Computed values

We ran SevenNet-l3i5 (machine-learned potential) on Mo$_6$Ta$_5$W (Immm, #71) and found that its incompressibility is 236 GPa.

When CrMoN$_4$W$_2$ (P$\bar{6}$2m, #189) is calculated with PET-OMat-S (machine-learned potential), the incompressibility is 353 GPa.

When Hf2NbB4 (Immm) is calculated with PET-MAD-S 1.6 (machine-learned potential), the incompressibility is 192 GPa.

When Y4Co4Ga (C2/m) is calculated with r2SCAN meta-GGA, the incompressibility is 87 GPa.

When LaPt4Al2 (I4/mmm) is calculated with MACE-MPA-0 (machine-learned potential), the incompressibility is 138 GPa.

When Ag$_4$Sr (I4/mmm, #139) is calculated with PET-MAD-S 1.6 (machine-learned potential), the incompressibility is 56 GPa.

We ran SevenNet-0 (machine-learned potential) on Sc6CoSe2 (P-62m) and found that its incompressibility is 84 GPa.

When LiNaS$_2$Zn (P3m1, #156) is calculated with r2SCAN meta-GGA, the incompressibility is 45 GPa.

When V2GaSi (P63/mmc) is calculated with HSE06 hybrid DFT, the incompressibility is 141 GPa.

We ran r2SCAN meta-GGA on Cu$_5$Mo (P$\bar{6}$2m, #189) and found that its incompressibility is 181 GPa.

We ran DFT (PBEsol) on Hf2NbMo3 (R-3m) and found that its incompressibility is 196 GPa.

When Ca2ZnO3 (P-3m1) is calculated with DFT-LDA, the incompressibility is 150 GPa.

We ran PET-OMAD-S (machine-learned potential) on Hf4SiC3 (P63/mmc) and found that its incompressibility is 187 GPa.

When Zr6Ge2N (P-31m) is calculated with DFT (PBEsol), the incompressibility is 103 GPa.

When Ag7Mg (Fmmm) is calculated with DFT (PBEsol), the incompressibility is 108 GPa.

When LiPSr (P6$_3$/mmc, #194) (on the lattice of SrLiAs) is calculated with DFT (PBEsol), the incompressibility is 35 GPa.

We ran rigid-ion Morse (force field) on Al$_2$O$_6$SrZr (P4/mmm, #123) and found that its incompressibility is 206 GPa.

We ran EAM (force field) on AgCu$_2$ (Cmcm, #63) and found that its incompressibility is 125 GPa.

When Fe$_2$GeMnSi (Pm, #6) is calculated with PET-OMat-S (machine-learned potential), the incompressibility is 140 GPa.

We ran PET-OMat-S (machine-learned potential) on HfTe$_4$V$_2$ (C2/m, #12) (remark: not the ground state) and found that its incompressibility is 47 GPa.

When Bi$_2$LuY (P4/mmm, #123) is calculated with PET-OMat-S (machine-learned potential), the incompressibility is 53 GPa.

When In$_2$MgS$_2$Se$_2$ (C2, #5) is calculated with MACE-MPA-0+D3(BJ) (machine-learned potential), the incompressibility is 37 GPa.

When W3Sn (Pm-3n) is calculated with r2SCAN meta-GGA, the incompressibility is 260 GPa.

We ran PET-OMAD-S (machine-learned potential) on Ge$_2$In$_2$NY$_2$ (I4/mmm, #139) and found that its incompressibility is 77 GPa.